Simulation summary

Q: What does r2SCAN+rVV10 give for a free-standing (101) film of 12 cation layers cut from polar orthorhombic (Pca21) HfO2 (polar axis c, bare) (remark: not checked against measurements; it may have no barrier to the lower form; only metastable)?
A: The layer-averaged bond length for cation layer 1 (layer 1 at the positive polar face) is 2.061 Å, the layer-averaged bond length for cation layer 2 (layer 1 at the positive polar face) is 2.119 Å, the layer-averaged bond length for cation layer 3 (layer 1 at the positive polar face) is 2.125 Å, the layer-averaged bond length for cation layer 4 (layer 1 at the positive polar face) is 2.121 Å, the layer-averaged bond length for cation layer 5 (layer 1 at the positive polar face) is 2.122 Å and the layer-averaged bond length for cation layer 6 (layer 1 at the positive polar face) is 2.119 Å.

Task: estimate the ωB97M-V//r2SCAN+rVV10 result for NMe3 adsorbed on Si(100)-(2×1), with one OH and one H on each dimer, and every OH on the same side of the row (coverage 0.85 per nm², intact) (remark: not checked against measurements).
Answer: adsorption energy, negative when adsorption is favourable -0.69 eV

Task: estimate the HISS result for the molecular O₂ interstitial defect in amorphous InZnO (In/Zn = 1/5) (Fermi level at the conduction band minimum, against O2 gas) (remark: a learned potential made the glass; not checked against measurements, and a related check on crystals missed; without dispersion).
Answer: std. dev. of E_form over sites bordering voids at charge -1 0.73 eV and std. dev. of E_form over sites bordering voids at charge -2 0.75 eV

Task: estimate the DFT (r2SCAN) result for a Zn atom (bonded to 4 O; 3.15 Å from the defect) at interstitial H (charge -1; as H on metal; nearest metals Zn at 1.6 Å, Zn at 1.7 Å, Zn at 2.5 Å, Zn at 2.9 Å and Zn at 3.1 Å) in amorphous InGaZnO4 of low density (5.53 g/cm³) (remark: such values missed their lab check; a learned potential made the glass; usually not the lowest form at this charge; includes a lasting rearrangement of the glass).
Answer: zinc-67 quadrupolar coupling C_Q -23.0 MHz and EFG asymmetry parameter η 0.77

Q: What does ωB97X-D3(BJ) give for gaseous CuCl2 (name: copper dichloride)?
A: The distance from the copper centre to a ligand chlorine atom is 2.057 Å and the Cl–Cu–Cl angle is 180 degrees.

Q: What does DFT (r2SCAN) give for the Σ3 (552)/(112)[1-10] asymmetric tilt grain boundary in bcc Ta (remark: not checked against measurements; may depend on the cell's size)?
A: The separation work is 4.56 J/m^2.

Q: What does optB88-vdW//rev-vdW-DF2 give for the reaction CH3CH* → CH3* + CH* on Co(0001) (remark: the same calculation in rev-vdW-DF2 missed its lab check)?
A: The forward barrier Ea,fwd, referenced to the adsorbed reactant is 0.97 eV.

Q: What does harmonic transition-state theory on RPBE//rev-vdW-DF2 give for the reaction Ru(C6H6)(chd)* → Ru(cyclo[CCHCHCHCHCH])(chd)* + H* on Ru(0001) precovered with 10.1 H per nm² (1.59 nm² cell, chd: 1,3-cyclohexadiene) (remark: the search may have missed a lower arrangement of the layer; may be too fast, as any rise to the separated fragments isn't counted; the reactant is unbound in this method, so this means little)?
A: The log10(k1/s⁻¹), forward step, T = 200 °C is 9.4, the log10(k1/s⁻¹), forward step, T = 300 °C is 10.0 and the log10(k1/s⁻¹), forward step, T = 400 °C is 10.5.

Task: estimate the HSE06 on r2SCAN geometries result for a Zn atom (neighbours O at 1.97, 2.03 and 2.30 Å; H at 1.56 Å; nearest metal Zn at 2.70 Å; 1.56 Å from the defect) at interstitial H (charge -1; as H on metal; nearest metals Zn at 1.6 Å, Zn at 2.7 Å, Zn at 2.8 Å, Zn at 3.0 Å and Zn at 3.2 Å) in amorphous Ga-Zn-O with Ga:Zn = 1:5 (remark: such values missed their lab check; a learned potential made the glass; usually not the lowest form at this charge; includes a lasting rearrangement of the glass).
Answer: zinc-67 quadrupolar coupling C_Q -35.5 MHz and EFG asymmetry parameter η 0.76

Q: What does HSE06-D3(BJ)//r2SCAN+rVV10 give for a neutral C atom on Si's site in hydrogen-terminated Si(001)-2×1 surface, in-plane strain −1.5% (positive = tensile) (2.29 nm² cell) (remark: r2SCAN+rVV10 missed its lab check)?
A: The ΔE(9→6), negative when favorable is -0.03 eV.

Q: What does optB88-vdW//rev-vdW-DF2 give for CH₃C(ads) → CH₂C(ads) + H(ads) on TiN(100) with mixed N/Ti termination (remark: not checked against measurements)?
A: The energy of reaction with all species adsorbed separately is 0.48 eV.

Task: estimate the ωB97M-V//ωB97X-D3(BJ) result for the gas-phase ion-pair formation e⁻ + Ir(dmae)2 → Ir(dmae)⁻ + dmae⁺ (rearranged) + e⁻ (dmae: 2-dimethylaminoethoxo) (remark: not checked against measurements; a ground state's spin is unsure).
Answer: thermochemical threshold Eth(0 K) 10.08 eV

Task: estimate the rev-vdW-DF2 result for decomposition of adsorbed CH₃CCHCCH₃ to adsorbed CH₃CCH and adsorbed CH₃C on Al/Ni-terminated NiAl(110) (remark: this method missed its lab check).
Answer: forward barrier Ea,fwd, referenced to the adsorbed reactant 0.79 eV

Q: What does DFT (PBEsol) give for zinc blende GaN with Li on 2.08% of the cation sites and Zr on 4.17% of the cation sites (stress-free, one quasi-random Ga45Zr2LiN48 cell) (remark: not checked against measurements)?
A: The ΔE vs. wurtzite (B4) is 21.8 meV per formula unit.

Q: What does HSE06 on r2SCAN geometries give for an In atom (bonded to 5 O at 2.05 to 2.31 Å) in amorphous indium gallium zinc oxide with an atomic ratio of In:Ga:Zn = 2:2:1 (defect-free, quenched sample 5) (remark: such values missed their lab check, which had only other elements; a learned potential made the glass)?
A: The ¹¹⁵In NQCC (C_Q) is -354 MHz.

Q: What does RPBE//r2SCAN+rVV10 give for the reaction Ni(CO)4 → Ni(CO)3* + CO* (dissociative adsorption) on unpassivated Ir(111) surface (1.02 nm² cell) (remark: not checked against measurements)?
A: The adsorption energy prior to reaction, negative for binding is -1.85 eV and the reaction energy ΔE, separated reactants → product is -2.36 eV.

Q: What does r2SCAN+rVV10 give for the band of the O-H stretch of hydrogen-bonded OH bonded to two Al (2 modes per cell) at the reacting site before the step O-H* + MoCl5 → O-MoCl4* + HCl on surface-hydroxylated α-Al₂O₃(0001) with bridge-bonded OH at an areal density of 15.3 nm⁻² (1.4 nm² cell) (remark: such values missed their lab check in r2SCAN+rVV10)?
A: The harmonic wave number of the lowest-energy mode in the band is 3581 cm⁻¹ and the highest harmonic normal-mode frequency within the band is 3586 cm⁻¹.

Q: What does transition-state theory on optB88-vdW//r2SCAN+rVV10 give for the reaction HfCp(NMe2)3 → C11H22HfN3* + H* (by C-H scission; HfCp(NMe2)3 = (cyclopentadienyl)tris(dimethylamido)hafnium) on clean (110) facet of W (1.13 nm² cell, gas at 10 Pa) (remark: r2SCAN+rVV10 missed its lab check on sticking probabilities; assumes that the H is carried off; crowded by its periodic images; the adsorbed molecule has a nearly broken bond)?
A: The lg(r_net / s⁻¹) per site, competing pathways excluded, T = 150 °C is 3.0, the lg(r_net / s⁻¹) per site, competing pathways excluded, T = 250 °C is 3.9, the lg(r_net / s⁻¹) per site, competing pathways excluded, T = 350 °C is 4.0 and the lg(r_net / s⁻¹) per site, competing pathways excluded, T = 450 °C is 4.0.

Q: What does PBE0-D3(BJ)//ωB97X-D3(BJ) give for the gas-phase dissociative electron attachment e⁻ + InBr3(SMe2) → InBr3⁻ + Me2S (remark: not checked against measurements)?
A: The thermochemical threshold Eth(0 K) is -1.32 eV.

Task: estimate the scalar-relativistic PBE0 result for an isolated system of one neutral sulfur atom and one neutral calcium atom (lowest electronic state found, relative to the separate atoms) (remark: not checked against measurements).
Answer: pair potential V(r) at r = 0.15 Å 11143.4 eV, pair potential V(r) at r = 0.2 Å 6392.6 eV, pair potential V(r) at r = 0.25 Å 4070.2 eV, pair potential V(r) at r = 0.3 Å 2802.1 eV, pair potential V(r) at r = 0.35 Å 1928.8 eV and pair potential V(r) at r = 0.4 Å 1363.4 eV

Task: estimate the DFT (r2SCAN) result for ZB AlN containing 16.7% magnesium and 16.7% hafnium (cation basis) (stress-free, one quasi-random Al32Mg8Hf8N48 cell) (remark: the same calculation in HSE06 missed its lab check).
Answer: calculated bandgap energy (counting any defect levels) 2.58 eV

Q: What does ωB97M-V/SMD//B3LYP-D4 give for the aqueous cleavage of the Si-H bond of Si(GeH3)(SiH3)2-H (a cluster model of SiGe) by water (3 further explicit waters, in pure water, associative path) (remark: this method missed its lab check)?
A: The ΔG‡ at 25 °C (maximum rise in G from the reactants or any prior minimum) is 141.3 kJ/mol and the log₁₀(k_TST/s⁻¹) per bond (pure H₂O, 25 °C) is -12.0.

Q: What does hybrid DFT (HSE06) give for a vacancy of In next to a vacancy of O in bixbyite In2O3 in Ia-3 (charge 0, spin 1/2, on the In site with 6 O at a mean 2.19 Å, about C1 symmetry, nucleus: In with 6 O at 2.11 to 2.22 Å, 4.66 Å from the atom with the most spin) (remark: this charge is never the stable one)?
A: The ¹¹⁵In nuclear quadrupole coupling constant is 187 MHz, the EFG asymmetry parameter η is 0.78 and the integrated spin magnetization in the atom's Voronoi volume is 0.000 electrons.

Task: estimate the ωB97M-V//ωB97X-D3(BJ) result for the gas-phase dissociative ionization e⁻ + TiF(NMe2) → TiF⁺ + NMe2 + 2 e⁻ (remark: not checked against measurements; unsure, as CCSD(T) disagrees).
Answer: thermochemical threshold Eth(0 K) 10.27 eV

Q: What does DFT (r2SCAN) give for an O atom (bonded to 2 In, 1 Ga and 1 Zn; 2.75 Å from the defect) at interstitial H (charge +1; as a hydroxyl; nearest metals In at 2.6 Å, In at 2.6 Å, In at 2.7 Å, Ga at 2.8 Å and In at 3.0 Å) in amorphous In-Ga-Zn oxide (In:Ga:Zn = 4:2:3) (remark: not checked against measurements; a learned potential made the glass; without the cell's charged background, about 0.2 eV higher per unit of positive charge; with the core hole its sign may differ)?
A: The O 1s BE shift (initial state only) vs. mean O BE of the defect-free film is 0.03 eV and the O 1s BE shift (initial state only, same atom, defective minus pristine) is 0.15 eV.

Q: What does rev-vdW-DF2 give for Al(C₂H₅)₂I* → Al(C₂H₅)₂* + I* on the Al-terminated Al₃Ta(110) surface?
A: The transition-state Al–I bond length for the bond being broken is 3.10 Å, the ν‡ (magnitude of the imaginary frequency, fixed slab) is 11 cm⁻¹, the net Bader charge of the adsorbate at the transition state is -0.84 e and the change in forward activation energy on including zero-point energy is -0.01 eV.

Q: What does LAK ΔSCF on r2SCAN geometries give for an O atom (bonded to 2 Zr at 1.99 to 2.01 Å and 1 Ti at 2.05 Å; 2.0 Å into the monoclinic ZrO2(010) from the electrode's outer plane) in a stack of m-ZrO₂(010) with TiN(001) top and bottom electrodes (remark: atoms' shifts narrowly missed their lab check; one small model of the interface; the stack has a lower, rebuilt form; the stack's own moments are left out; the oxide's binding energies are probably too high)?
A: The O 1s core-level binding energy referenced to EF and calibrated against one experimental peak is 530.99 eV.

Task: estimate the rev-vdW-DF2//r2SCAN+rVV10 result for the reaction RuCpEt(CO)2 → Ru(C5H5)Et(CO)* + CO (RuCpEt(CO)2 = dicarbonyl(cyclopentadienyl)(ethyl)ruthenium) at a full inhibitor layer of acetic acid (bound by AcOH + NH2* → C2H3O2* + NH3; 4.3 per nm²), less one molecule per cell, on amorphous Si₃N₄ with 4.3×10¹⁴ cm⁻² NH₂ and 4.3×10¹⁴ cm⁻² NH (1.16 nm² cell) (remark: not checked against measurements; its edge-sharing tetrahedra may be unusually reactive; one patch of a glass that a learned potential made; the separated products may be too high; the slab has a lower form).
Answer: overall reaction energy, separated reactants to separated products 1.40 eV

Q: What does DFT (r2SCAN) give for an unsupported (110) film with a thickness of 1.81 nm, made of molybdenum silicide MoSi₂ in I4/mmm (8 atomic layers, with 5.6 O atoms/nm² adsorbed in an ordered layer on the top face) (remark: this method missed its lab check on elements' work functions)?
A: The mean work function φ (upper and lower surfaces) is 4.34 eV.

Q: What does r2SCAN+rVV10 + transition-state theory with a kT/h prefactor give for a three-coordinated Si dangling-bond site (all three neighbours Si) near the interface of HfO₂/SiO₂ on a Si(001) substrate (0.6 Å into the Si from interface 4, the lower (001) face of Si against SiO2, total charge 0, reaction: Si• + H2O → Si-OH + H) (remark: one path at one site in one model; the released atom ends up bonded, not free; not checked against measurements)?
A: The base-10 logarithm of the zero-point-corrected forward rate in s⁻¹ at 125 °C is 1.5, the base-10 logarithm of the zero-point-corrected forward rate in s⁻¹ at 400 °C is 6.4, the decadic logarithm of the ZPVE-corrected rate constant of the reverse reaction in s⁻¹ at 125 °C is 2.8 and the decadic logarithm of the ZPVE-corrected rate constant of the reverse reaction in s⁻¹ at 400 °C is 7.2.

Task: estimate the scalar-relativistic r2SCAN result for an isolated pair of neutral Rb and In atoms (lowest electronic state found).
Answer: energy difference ΔE between the second-lowest and lowest electronic configurations found at a separation of 3 Å 0.10 eV

Task: estimate the harmonic transition-state theory on RPBE//rev-vdW-DF2 result for the reaction TiF4* + H* → TiF3* + HF* on Si-terminated C54-TiSi2(111) (remark: the saddle is only one stage's, and another may be higher; DFT didn't follow the whole path).
Answer: common logarithm of the rate constant of the forward reaction in s⁻¹ per site, at 200 °C and unit coverages -5.6, common logarithm of the rate constant of the forward reaction in s⁻¹ per site, at 300 °C and unit coverages -2.4, common logarithm of the rate constant of the forward reaction in s⁻¹ per site, at 400 °C and unit coverages -0.2 and 300 °C reverse rate constant per site at unit coverages, log10(k/s⁻¹) 7.0